DFT results

We ran DFT (r2SCAN) on PtAuAl2 (space group Fm-3m, No. 225) (on the lattice of PtPdAl2) and found that its theoretical band gap Eg is 0.0 eV.
When monoclinic hafnium molybdate (space group C2/c, No. 15) (-1% biaxial strain in the (001) plane) is calculated with r2SCAN+SOC, the theoretical band gap Eg is 3.3 eV.